Si₃N₄ (amorphous, surface NH₂: 4.3 nm⁻², surface NH: 4.3 nm⁻²), gain peak (mostly the scissor of NH2 bonded to Si) in the infrared difference spectrum (after less before, reacting groups only, field normal to the surface, 20 cm-1 line width) of the step N-H* + SiMe3(NMe2) → N-SiMe3* + HNMe2, slab model with a cell area of 1.2 nm² by r2SCAN+rVV10 (remark: not checked against measurements; one small patch, and a learned potential made the glass; the product may have lower forms) -> height-matched single-line IR intensity gained per simulation cell 32 km/mol
interstitial H in amorphous In-Ga-Mg-O with an In:Ga:Mg atomic ratio of 1:1:1, 154-atom supercell, sample 3 by r2SCAN (remark: a learned potential made the glass; not checked against measurements) -> E_mean over all O sites − E_min (lowest found), charge state +1 1.02 eV, standard deviation of the O-site energies, all sites, +1 charge state 0.33 eV
V_O near the Al₂O₃/In₀.₅Ga₀.₅As(001) interface (As-terminated In₀.₅Ga₀.₅As), 2.1 Å into the amorphous Al2O3 from interface 2, the lower As-terminated (001) face of In0.5Ga0.5As against Al2O3, at a site bonded to 3 Al by TASK (remark: one site in one model; shallow levels aren't counted) -> stable charge state across the In₀.₅Ga₀.₅As band gap 0.00 e
hydroxylated monoclinic HfO₂(1̄11) slab carrying 2.3 terminal OH groups, 2.3 bridging OH groups and 2.3 H₂O molecules per square nanometer of surface, C atom (bonded to 3 H and C) of intact adsorbed acetic acid, adsorbed at a surface density of 0.76 × 10¹⁴ per cm² by HSE06 ΔSCF on r2SCAN+rVV10 geometries (remark: not checked against measurements; at best metastable, as a reacted form is lower) -> chemical shift ΔEb of the carbon 1s binding energy relative to carbon bonded to 3 hydrogen atoms and to carbon in AcOH vapour -0.66 eV
(111)-oriented bixbyite In₂O₃ with a bare surface, Cl atom (bonded to 2 In of the surface) of reacted SiCl4 (split into Cl3Si (on O) and Cl (on In)), adsorbed at a surface density of 0.56 × 10¹⁴ per cm² by r2SCAN on r2SCAN+rVV10 geometries (remark: other products may be lower) -> initial-state Bader charge of Cl (no core hole) -0.67 e, Bader charge of Cl with the core hole (hole charge included) 0.03 e, Bader electrons gained by the adsorbate upon core-hole creation (overestimates the charge transfer) 0.28
low-cristobalite SiO₂(101) (single-silanol coverage: 4.9 nm⁻²), band of the Si-O stretch of OH bonded to Si (the lower in wavenumber of 2 such; one mode per cell) at the reacting site before the step O-Mo(NMe2)3* → O-MoH(NMe2)2* + MeN=CH2 (earlier: Mo(NMe2)4 binds at O-H and loses NMe2 as HNMe2), slab model with a cell area of 1.6 nm² by r2SCAN+rVV10 -> mean length of the bonds involved in the stretch 1.633 Å, Cartesian force constant of the bonded pair projected onto the bond axis 25.3 eV/Å²
IrCl₃ on the (111) surface of iridium precovered with 9.7 oxygen atoms per nm², periodic surface cell of 1.03 square nanometres by RPBE//rev-vdW-DF2 (remark: the same calculation in rev-vdW-DF2 missed its lab check on clean surfaces; the layer rearranges into a higher form than its reference, and a lower one may exist; the search may have missed a lower arrangement of the layer) -> energy of adsorption (negative = exothermic) -0.85 eV
diamond cubic Si (space group Fd-3m), B on Si's site next to Ga on Si's site, net spin 1 μB at charge -1 and 0 μB at charge -2 by HISS (remark: the pair isn't bound at some charges; this method missed its lab check) -> charge-state transition level (−/2−) referenced to the VBM 0.62 eV, charge-state transition level (−/2−) under the CBM 0.80 eV
amorphous In-Ga-Zn oxide (In:Ga:Zn = 2:1:3), O atom (bonded to 1 In, 1 Ga and 2 Zn; 2.41 Å from the defect) at an O vacancy holding one H (charge -1; as H on metal; the missing O was bonded to 2 In, 1 Ga and 1 Zn; nearest metals In at 1.8 Å, In at 2.2 Å, Ga at 2.4 Å, Zn at 2.8 Å and Zn at 3.4 Å) by HSE06 on r2SCAN geometries (remark: such values missed their lab check; a learned potential made the glass; it may ionize in a larger cell; metals trap two of the electrons, and in HSE06 such forms are almost never as stable as charge +1; includes a lasting rearrangement of the glass) -> ¹⁷O C_Q -1.96 MHz
ZB GaAs, defect pair of an interstitial H atom and an As vacancy, net spin moment: 1 μB for charge -1, 0 μB for charge -2 by r2SCAN (remark: one charge is never the lowest (negative U); the same atoms are lower as another defect; from an extrapolated curve; such values missed their lab check) -> E(q = -1, Req of q = -2) − E(q = -1, Req of q = -1) 0.37 eV
3C-GaP, interstitial As atom, net charge -1 e by PBEsol (remark: from a small supercell, whose images affect the defect strongly) -> dNN(As–P) 2.31 Å, radial force constant of the shortest As–P pair 8.7 eV/Å², dNN(As–Ga) 2.34 Å, radial force constant of the shortest As–Ga pair 9.3 eV/Å², 2nd shortest As-Ga interatomic distance around As 2.40 Å, bond-stretching force constant between arsenic and its 2nd closest gallium atom 7.4 eV/Å²
ferroelectric o-phase (Pca21) Hf₀.₅Zr₀.₅O₂ (001) layer between two grounded W (110) contacts, 8 cation planes thick, ordered alloy, bcc W strained to fit the film, abrupt single-domain model, polarization counted from cubic fluorite, polarized from bottom to top, one added H atom between cation planes 5 and 6 from the bottom, one per 79 Å², neutral cell, planes counted from the interface the polarization points away from by r2SCAN+rVV10 (remark: not checked against measurements) -> Bader charge averaged over the cations in cation plane 1 2.43 e, Bader charge averaged over the cations in cation plane 2 2.67 e, Bader charge averaged over the cations in cation plane 3 2.67 e, Bader charge averaged over the cations in cation plane 4 2.67 e, Bader charge averaged over the cations in cation plane 5 2.67 e, Bader charge averaged over the cations in cation plane 6 2.66 e
4H-SiC, Pd-for-Si substitution, 4H polytype, charge -1, spin 3/2, on the hexagonal site of Si, about C3v symmetry, nucleus: Pd with 4 C at 2.08 to 2.09 Å, part of the defect and with the most spin by PBEsol on HSE06 geometries -> Voronoi atomic spin population ρ 0.884 electrons
HfSe₂-supported ZrSSe layer (S-Zr-Se bottom to top) in AbC AbC registry, stacking notation starts at the bottom, capitals mark anions, common in-plane lattice imposed on the layers by LDA (remark: not checked against measurements; rough, as the gap is nearly or fully closed) -> interlayer spacing d (between the facing atomic planes) 2.817 Å, electrostatic potential jump from the vacuum below to the vacuum above -84.7 mV, interlayer shear mode frequency in the rigid-layer approximation 18.2 cm^-1, interlayer breathing mode frequency in the rigid-layer approximation 36.4 cm^-1
Si₃N₄/Si(001), interstitial H (charge +1; 0.9 Å into the amorphous Si3N4 from the interface; nearest its centre are H at 0.0 Å, N at 1.0 Å and N at 2.3 Å) in a stack by PBEsol on HSE06 geometries (remark: atoms' shifts narrowly missed their lab check; one small model of the interface; a bond of the stack has broken) -> initial-state Si 2p XPS shift produced by the defect at a single atomic site 2.9 Å from its center 0.32 eV, initial-state N 1s XPS shift produced by the defect at a single atomic site 3.2 Å from its center 1.64 eV, initial-state N 1s XPS shift produced by the defect at a single atomic site 3.3 Å from its center 0.23 eV, initial-state Si 2p core-level shift (CLS) in binding energy due to the defect for a single atom at 3.3 Å from its centre (lower in value of 2 inequivalent sites there) 0.30 eV, initial-state Si 2p core-level shift (CLS) in binding energy due to the defect for a single atom at 3.3 Å from its centre (higher in value of 2 inequivalent sites there) 0.87 eV, average initial-state Si 2p BE shift due to the defect for 2 atoms 3.4 Å from its center 0.33 eV
wurtzite AlN (space group P6₃mc, hexagonal), defect pair of a Ga-for-Al substitution and a B-for-Al substitution, charge state 0, Cs symmetry by PBEsol at r2SCAN's lattice -> mean separation of the defect's boron atom from 4 neighbouring nitrogen atoms 1.661 Å